First-principles data

formula & case & functional & remark & result \\
\hline
dissociation of adsorbed SiH$_4$ into adsorbed SiH$_3$ and H on Si-precovered Ru(10$\bar{1}$5) (5.9 Si atoms per nm²) & lateral cell area: 1.35 nm² & harmonic transition-state theory on RPBE//rev-vdW-DF2 & no saddle was found on the path & log10 k$_b$ (s⁻¹ per site, unit coverages) at 300 °C 4.8; log10 γ at 300 °C, γ = reaction probability per gas-surface collision 0.0 \\
surface reaction HCOOH_ads → HCOO_ads + H_ads on Mo(110) with 10.7 × 10¹⁴ cm⁻² of preadsorbed CO & lateral cell area: 1.12 nm² & harmonic transition-state theory on RPBE//rev-vdW-DF2 & - & log10 k$_b$ (s⁻¹ per site, unit coverages) at 300 °C 0.6 \\
decomposition of adsorbed SiHCH$_2$CHCH$_2$ to adsorbed CH$_2$CHCH$_2$ and adsorbed SiH on Co/Si-terminated CoSi$_2$(110) & - & harmonic transition-state theory on optB88-vdW//rev-vdW-DF2 & the same calculation in rev-vdW-DF2 missed its lab check on barriers & log10 k$_b$ (s⁻¹ per site, unit coverages) at 300 °C 5.6 \\
CO$_2$* → CO* + O* on Rh(111) precovered with 9.9 O/nm² & lateral cell area: 1.01 nm² & harmonic transition-state theory on RPBE//rev-vdW-DF2 & the layer rearranges into a higher form than its reference, and a lower one may exist; the search may have missed a lower arrangement of the layer & log10 k$_b$ (s⁻¹ per site, unit coverages) at 300 °C 3.7 \\
reaction Al(CH3)(Cp)* → Al(CH3)* + (Cp)* on Al/Ru-terminated RuAl(110) & - & harmonic transition-state theory on rev-vdW-DF2 & this method missed its lab check on barriers & log10 k$_b$ (s⁻¹ per site, unit coverages) at 300 °C 8.1 \\
reaction Cu(dmap)2* + H* → Cu(dmap)* + Hdmap* on Al-terminated θ-CuAl2(001) & Hdmap: 1-dimethylamino-2-propanol, dmap: 1-dimethylamino-2-propoxide & harmonic transition-state theory on r2SCAN+rVV10//rev-vdW-DF2 & the same calculation in rev-vdW-DF2 missed its lab check on barriers & log10 k$_b$ (s⁻¹ per site, unit coverages) at 300 °C 5.4 \\
cleavage of SiH$_3$Cl* into SiH$_3$* and Cl* on NiSi(111) with Ni/Si termination and 6.9 preadsorbed Cl per nm² & lateral cell area: 1.16 nm² & harmonic transition-state theory on optB88-vdW//rev-vdW-DF2 & the same calculation in rev-vdW-DF2 missed its lab check on clean surfaces' barriers; the layer rearranges into a higher form than its reference, and a lower one may exist; the surface itself rearranges; DFT didn't follow the whole path & log10 k$_b$ (s⁻¹ per site, unit coverages) at 300 °C -3.1 \\